{"formula": "Al3Sc", "sg": "Pm-3m", "xc": "RPBE on rescaled r²SCAN geometries", "remark": "not checked against measurements", "area-normalized bulk ballistic conductance G_bal/A along [1-10] at room temperature [×10¹⁵ S/m²]": 0.562}
{"formula": "Ru", "sg": "P6_3/mmc", "xc": "RPBE on rescaled r²SCAN geometries", "remark": "not checked against measurements", "area-normalized bulk ballistic conductance G_bal/A along [10-10] at room temperature [×10¹⁵ S/m²]": 1.38}
{"formula": "Mo2N", "sg": "I4_1/amd", "xc": "PBEsol + non-self-consistent spin-orbit coupling on rescaled r²SCAN geometries", "remark": "not checked against measurements", "area-normalized bulk ballistic conductance G_bal/A along [1-1-1] at room temperature [×10¹⁵ S/m²]": 0.908}
{"formula": "Ir", "sg": "Fm-3m", "xc": "PBEsol + non-self-consistent spin-orbit coupling on rescaled r²SCAN geometries", "remark": "not checked against measurements", "area-normalized bulk ballistic conductance G_bal/A along [1-21] at room temperature [×10¹⁵ S/m²]": 1.92}